DFT results

Within rev-vdW-DF2//r2SCAN+rVV10, the reaction Mo(NtBu)2(NMe2)2 → Mo(NtBu)(NMe2)2* + NtBu* (Mo(NtBu)2(NMe2)2 = bis(tert-butylimido)bis(dimethylamido)molybdenum) at a full inhibitor layer of pyridine (bound by pyridine → C5H4N* + ½ H2; 4.7 per nm²) on bare W(110) (1.48 nm² cell) (remark: not checked against measurements; a surface atom is drawn up, over an unknown barrier; from a constrained structure, not a true saddle) is found to have a saddle-point energy relative to the isolated reactants of 5.58 eV, an activation barrier from the adsorbed state of 6.20 eV and a shift of the transition-state energy by the inhibitor, inhibited less uninhibited surface, each at its best site of 10.03 eV.
The reaction O-[C4H12NSi]* + Ru(EtCp)(NC4H4) → O-Ru(NC4H4)* + [C4H12NSi]EtCp (Ru(EtCp)(NC4H4) = (ethylcyclopentadienyl)(pyrrolyl)ruthenium) at a full inhibitor layer of bis(dimethylamino)dimethylsilane (bound by SiMe2(NMe2)2 + H* → SiC4H12N* + C2H7N; 2.1 per nm²) on amorphous SiO2 with 4.1 OH per nm² (1.45 nm² cell) was studied in ωB97M-V//r2SCAN+rVV10 (remark: not checked against measurements; a higher saddle may lie on the way; from a constrained structure, not a true saddle; one patch of a glass that a learned potential made; the slab has a lower form), where its saddle-point energy relative to the isolated reactants equals 3.09 eV and its activation barrier from the adsorbed state equals 3.91 eV.
Within HSE06-D3(BJ)//r2SCAN+rVV10, the reaction Ru(EtCp)2 → C14H17Ru* + H* (by C-H scission; Ru(EtCp)2 = bis(ethylcyclopentadienyl)ruthenium) at a full inhibitor layer of butylphosphonic acid (bound by BuPO3H2 + OH* → PC4H10O3* + H2O; 5.6 per nm²), less one molecule per cell, on model native oxide of Cu: Cu2O(100), bridging OH coverage 5.6 per nm² (simulation cell cross-section 1.43 nm²) (remark: not checked against measurements; a surface atom is drawn up, over an unknown barrier; from a constrained structure, not a true saddle; the reference layer relaxed to a lower form) is found to have a saddle-point energy relative to the isolated reactants of 3.03 eV, an activation barrier from the adsorbed state of 3.73 eV and a shift of the transition-state energy by the inhibitor, inhibited less uninhibited surface, each at its best site of 2.58 eV.
Within rev-vdW-DF2//r2SCAN+rVV10, the reaction SiMe2(NMe2)2 → SiMe2(NMe2)* + NMe2* (SiMe2(NMe2)2 = bis(dimethylamino)dimethylsilane) on native oxide of molybdenum, modeled as amorphous MoO3 with 4.1 OH per nm² (simulation cell cross-section 1.46 nm²) (remark: r2SCAN+rVV10 missed its lab check on barriers; a structure isn't fully relaxed; one patch of a glass that a learned potential made) is found to have a saddle-point energy relative to the isolated reactants of 0.01 eV.
The reaction Hf(NEtMe)4 → C12H31HfN4* + H* (by C-H scission; Hf(NEtMe)4 = tetrakis(ethylmethylamido)hafnium) at a full inhibitor layer of ethanol (bound by EtOH → C2H5O* + ½ H2; 5.7 per nm²) on bare Ru(0001) (1.57 nm² cell) was studied in optB88-vdW//r2SCAN+rVV10 (remark: not checked against measurements; an unconfirmed saddle; the inhibitors move aside, over an unknown barrier), where its saddle-point energy relative to the isolated reactants equals 0.90 eV, its activation barrier from the adsorbed state equals 1.84 eV and its shift of the transition-state energy by the inhibitor, inhibited less uninhibited surface, each at its best site equals 3.53 eV.
Within r2SCAN on r2SCAN+rVV10 geometries, the reaction B-N + HF → B-F + H-N of one molecule with one B-N bond in sp²-bonded amorphous BN (lowest value found among bonds of this type) (remark: barely checked against measurements; the glass is a bond-switching model; probably about 0.2 eV too low, to judge by coupled cluster on molecules; the molecule may have easier ways to react) is found to have a transition-state energy relative to the gas-phase molecule and pristine glass of -0.45 eV.
The reaction O-[C3H9Si]* + MoO2Cl2 → O-MoOCl2(O[C3H9Si])* at a full inhibitor layer of (dimethylamino)trimethylsilane (bound by SiMe3(NMe2) + H* → SiC3H9* + C2H7N; 2.7 per nm²) on amorphous WO3 with 4.1 OH per nm² (a model of tungsten's native oxide) (1.46 nm² cell) was studied in rev-vdW-DF2//r2SCAN+rVV10 (remark: not checked against measurements; one patch of a glass that a learned potential made), where its saddle-point energy relative to the isolated reactants equals 1.50 eV, its activation barrier from the adsorbed state equals 1.84 eV and its ΔE_r for forming the adsorbed products from the non-interacting reactants equals 0.03 eV.
Within rev-vdW-DF2 on r2SCAN+rVV10 geometries, the reaction Si-CH3 + H2S → Si-SH + CH4 of one molecule with one Si-CH3 bond in organosilicate glass (SiCOH) with two methyl groups to three Si (modelled as Si27C18O45H54) (mean over 3 typical bonds) (remark: barely checked against measurements; the glass is a bond-switching model; probably about 0.2 eV too low, to judge by coupled cluster on molecules) is found to have a transition-state energy relative to the gas-phase molecule and pristine glass of 2.25 eV and an E_TS − E(lowest state of the molecule beside the bond) of 2.47 eV.
The reaction O-[C4H12NSi]* + Zr(NMe2)4 → O-Zr(NMe2)3* + [C4H12NSi]NMe2* (Zr(NMe2)4 = tetrakis(dimethylamido)zirconium) at a full inhibitor layer of bis(dimethylamino)dimethylsilane (bound by SiMe2(NMe2)2 + H* → SiC4H12N* + C2H7N; 2.3 per nm²), less one molecule per cell, on hydroxylated monoclinic ZrO2(-111), with 4.5 bridging OH per nm² (1.33 nm² cell) was studied in rev-vdW-DF2//r2SCAN+rVV10 (remark: not checked against measurements; an unconfirmed saddle), where its saddle-point energy relative to the isolated reactants equals 2.18 eV and its activation barrier from the adsorbed state equals 3.75 eV.
The reaction Ru(EtCp)(dmpd) → Ru(EtCp)* + dmpd* (Ru(EtCp)(dmpd) = (2,4-dimethylpentadienyl)(ethylcyclopentadienyl)ruthenium) at a full inhibitor layer of butanethiol (bound by BuSH → C4H9S* + ½ H2; 5.6 per nm²) on clean (100)-oriented TiN surface (simulation cell cross-section 1.78 nm²) was studied in r2SCAN+rVV10 (remark: not checked against measurements; a surface atom is drawn up, over an unknown barrier; its electronic state is in doubt; the inhibitors move aside, over an unknown barrier; the reference layer relaxed to a lower form; the top may be a constrained point on the way into the layer), where its saddle-point energy relative to the isolated reactants equals 7.62 eV and its shift of the transition-state energy by the inhibitor, inhibited less uninhibited surface, each at its best site equals 7.53 eV.
Within rev-vdW-DF2//r2SCAN+rVV10, the reaction O-H* + HfCl4 → O-HfCl3* + HCl at a full inhibitor layer of acetylacetone (enol) (bound by Hacac + OH* → C5H7O2* + H2O; 3.6 per nm²) on amorphous Al2O3 film surface with an areal OH density of 7.2/nm² (simulation cell cross-section 1.11 nm²) (remark: not checked against measurements; one patch of a glass that a learned potential made; the slab has a lower form) is found to have a saddle-point energy relative to the isolated reactants of 0.92 eV, an activation barrier from the adsorbed state of 2.34 eV, a shift of the transition-state energy by the inhibitor, inhibited less uninhibited surface, each at its best site of 2.25 eV, a ΔE_r for forming the adsorbed products from the non-interacting reactants of 0.73 eV and an E(separated products) − E(separated reactants) of 0.52 eV.
The reaction [C2H3O2]* + Ru(dmbd)(CO)3 → [C2H3O2]Ru(dmbd)(CO)2* + CO (Ru(dmbd)(CO)3 = tricarbonyl(2,3-dimethylbutadiene)ruthenium) at a full inhibitor layer of acetic acid (bound by AcOH + NH2* → C2H3O2* + NH3; 4.3 per nm²) on amorphous Si3N4 surface with 4.3 NH2 nm⁻² and 4.3 NH nm⁻² (simulation cell cross-section 1.16 nm²) was studied in optB88-vdW//r2SCAN+rVV10 (remark: not checked against measurements; from a constrained structure, not a true saddle; its edge-sharing tetrahedra may be unusually reactive; one patch of a glass that a learned potential made; the slab has a lower form; the true top may be higher), where its saddle-point energy relative to the isolated reactants equals 1.00 eV and its activation barrier from the adsorbed state equals 1.93 eV.
The reaction Mo(NtBu)2(NMe2)2 → Mo(NtBu)(NMe2)2* + NtBu* (Mo(NtBu)2(NMe2)2 = bis(tert-butylimido)bis(dimethylamido)molybdenum) at a full inhibitor layer of butylphosphonic acid (bound by BuPO3H2 → PC4H10O3* + ½ H2; 5.9 per nm²) on bare molybdenum(110) (simulation cell cross-section 1.54 nm²) was studied in optB88-vdW//r2SCAN+rVV10 (remark: not checked against measurements; a structure isn't fully relaxed; a surface atom is drawn up, over an unknown barrier; from a constrained structure, not a true saddle; its electronic state is in doubt), where its saddle-point energy relative to the isolated reactants equals 6.76 eV, its activation barrier from the adsorbed state equals 7.60 eV and its shift of the transition-state energy by the inhibitor, inhibited less uninhibited surface, each at its best site equals 10.98 eV.
Within PBE0-D3(BJ) on r2SCAN+rVV10 geometries, the reaction Si-CH3 + NH3 → Si-NH2 + CH4 of one molecule with one Si-CH3 bond in carbon-doped oxide (SiCOH) with one CH3 for every three Si (amorphous Si30C10O55H30 model) (averaged over 3 representative bonds) (remark: barely checked against measurements; the glass is a bond-switching model; probably about 0.2 eV too low, to judge by coupled cluster on molecules) is found to have a transition-state energy relative to the gas-phase molecule and pristine glass of 2.17 eV and an E_TS − E(lowest state of the molecule beside the bond) of 2.51 eV.
Within PBE0-D3(BJ) on r2SCAN+rVV10 geometries, the reaction Si-O + HBr → Si-Br + H-O of one molecule with one Si-O bond in methylated silica glass (SiCOH) with equal numbers of methyl groups and Si atoms (simulation cell Si22C22O33H66) (single typical site: bond length 1.63 Å, Si under attack with 3 O and 1 C neighbors, departing O with 2 Si neighbors and a bond angle of 148°) (remark: barely checked against measurements; the glass is a bond-switching model; probably about 0.2 eV too low, to judge by coupled cluster on molecules) is found to have a transition-state energy relative to the gas-phase molecule and pristine glass of 1.19 eV and an E_TS − E(lowest state of the molecule beside the bond) of 1.44 eV.
The reaction Hf(NEtMe)4 → C12H31HfN4* + H* (by C-H scission; Hf(NEtMe)4 = tetrakis(ethylmethylamido)hafnium) at a full inhibitor layer of acetylacetone (enol) (bound by Hacac → C5H7O2* + ½ H2; 2.7 per nm²) on bare Cu(111) (1.48 nm² cell) was studied in r2SCAN+rVV10 (remark: not checked against measurements; the inhibitors move aside, over an unknown barrier), where its saddle-point energy relative to the isolated reactants equals 0.58 eV, its activation barrier from the adsorbed state equals 1.75 eV and its shift of the transition-state energy by the inhibitor, inhibited less uninhibited surface, each at its best site equals 1.90 eV.
The reaction [C6H6N]* + MoO2Cl2 → Cl* + [C6H6N]MoO2Cl at a full inhibitor layer of aniline (bound by aniline + OH* → C6H6N* + H2O; 2.7 per nm²), less one molecule per cell, on amorphous TiO2 film surface with an areal OH density of 4.1/nm² (simulation cell cross-section 1.46 nm²) was studied in optB88-vdW//r2SCAN+rVV10 (remark: not checked against measurements; a higher saddle may lie on the way; an unconfirmed saddle; one patch of a glass that a learned potential made), where its saddle-point energy relative to the isolated reactants equals -0.82 eV and its activation barrier from the adsorbed state equals 0.63 eV.
Within r2SCAN+rVV10, the reaction Ru(EtCp)2 → C14H17Ru* + H* (by C-H scission; Ru(EtCp)2 = bis(ethylcyclopentadienyl)ruthenium) at a full inhibitor layer of acetic acid (bound by AcOH → C2H3O2* + ½ H2; 6.8 per nm²) on bare cobalt(0001) (simulation cell cross-section 1.47 nm²) (remark: not checked against measurements; an unconfirmed saddle; the inhibitors move aside, over an unknown barrier) is found to have a saddle-point energy relative to the isolated reactants of 1.48 eV, an activation barrier from the adsorbed state of 1.98 eV and a shift of the transition-state energy by the inhibitor, inhibited less uninhibited surface, each at its best site of 2.10 eV.
The reaction HfCp2Cl2 → C10H9Cl2Hf* + H* (by C-H scission; HfCp2Cl2 = dichlorobis(cyclopentadienyl)hafnium) on bare platinum(111) (simulation cell cross-section 1.07 nm²) was studied in r2SCAN+rVV10 (remark: this method missed its lab check on barriers; a lower path may exist; its electronic state is in doubt), where its saddle-point energy relative to the isolated reactants equals -1.21 eV.
The reaction Si-H + H2O → Si-OH + H2 of one molecule with one Si-H bond in hydrogenated amorphous SiC with 42 atomic percent hydrogen (simulated as Si40C44H60) (one representative site, reacting bond 1.48 Å, attacked Si coordinated by H (1.48 Å) and 3 C (1.92, 1.93, 2.03 Å), leaving H by 1 Si) was studied in r2SCAN on r2SCAN+rVV10 geometries (remark: barely checked against measurements; the glass is a bond-switching model; probably about 0.2 eV too low, to judge by coupled cluster on molecules), where its transition-state energy relative to the gas-phase molecule and pristine glass equals 2.07 eV and its E_TS − E(lowest state of the molecule beside the bond) equals 2.07 eV.
The reaction Si-Si + NH3 → Si-NH2 + H-Si of one molecule with one Si-Si bond in amorphous SiOₓ with x = 1.5 (modelled as Si44O66) (mean over 3 typical bonds) was studied in rev-vdW-DF2 on r2SCAN+rVV10 geometries (remark: barely checked against measurements; the glass is a bond-switching model; probably about 0.2 eV too low, to judge by coupled cluster on molecules; many such bonds gave no path), where its transition-state energy relative to the gas-phase molecule and pristine glass equals 2.52 eV.
Within PBE0-D3(BJ) on r2SCAN+rVV10 geometries, the reaction Si-Si + H2O → Si-OH + H-Si of one molecule with one Si-Si bond in amorphous SiOₓ with x = 1.75 (modelled as Si40O70) (at one 2.35 Å bond picked for a low product and as typical, with the attacked Si bonded to 3 O and 1 Si, and the leaving Si to 3 O and 1 Si at angles of 102°, 103° and 132° to the bond) (remark: barely checked against measurements; the glass is a bond-switching model; other bonds change too; probably about 0.2 eV too low, to judge by coupled cluster on molecules) is found to have a transition-state energy relative to the gas-phase molecule and pristine glass of 1.99 eV and an E_TS − E(lowest state of the molecule beside the bond) of 2.52 eV.
The reaction Si-O + NH3 → Si-NH2 + H-O of one molecule with one Si-O bond in amorphous SiOCN with 11% H (modelled as Si40O40N18C10H14) (at one 1.63 Å bond picked as typical, with the attacked Si bonded to 1 O, 2 N and 1 C, and the leaving O to 2 Si at an angle of 114° to the bond) was studied in r2SCAN on r2SCAN+rVV10 geometries (remark: barely checked against measurements; the glass is a bond-switching model; probably about 0.2 eV too low, to judge by coupled cluster on molecules), where its transition-state energy relative to the gas-phase molecule and pristine glass equals 2.40 eV and its E_TS − E(lowest state of the molecule beside the bond) equals 2.91 eV.
Within RPBE//r2SCAN+rVV10, the reaction Hf(NMe2)4 → C8H23HfN4* + H* (by C-H scission; Hf(NMe2)4 = tetrakis(dimethylamido)hafnium) on disordered RuO2 layer on Ru(0001), with 3.8 OH per nm² (a model of ruthenium's native oxide) (1.57 nm² cell) (remark: r2SCAN+rVV10 missed its lab check on barriers; its electronic state is in doubt; one patch of a glass that a learned potential made) is found to have a saddle-point energy relative to the isolated reactants of 1.25 eV.